DFT results

[HSE06] Na2TiTeO6 (R3), neutral V_Ti, 40-atom supercell: calculated widest gap near the Fermi level = 1.471 eV, calculated gap between filled and empty levels = 0.382 eV, net spin moment of the cell = 4 μB, largest spin moment on one atom = 0.672 μB
[PBEsol] ordered Sc0.2In0.4Al0.4N (Cm), neutral V_In (site 1 of 2), 30-atom supercell: calculated widest gap near the Fermi level = 2.181 eV, calculated gap between filled and empty levels = 0.000 eV
[PBEsol] CsCrP2S7 (C2), N_S (site 4 of 4), sublattice concentration 1/28: calculated widest gap near the Fermi level = 0.599 eV, calculated gap between filled and empty levels = 0.599 eV
[HSE06] namansilite (NaMnSi2O6): calculated widest gap near the Fermi level = 3.024 eV, calculated gap between filled and empty levels = 3.024 eV, largest spin moment on one atom = 3.483 μB
[HSE06] MgCdHgTe3 (Cm), Cu_Hg, sublattice concentration 1/6: calculated widest gap near the Fermi level = 1.425 eV, calculated gap between filled and empty levels = 0.000 eV
[TASK] Ag2ClBr (I-42d): calculated widest gap near the Fermi level = 2.752 eV, calculated gap between filled and empty levels = 2.752 eV
[HSE06] InSnTe, Ga_Sn in a sheet, sublattice concentration 1/8: calculated widest gap near the Fermi level = 0.653 eV, calculated gap between filled and empty levels = 0.000 eV
[BLYP] SrSe2 (C2/c): calculated widest gap near the Fermi level = 0.663 eV, calculated gap between filled and empty levels = 0.663 eV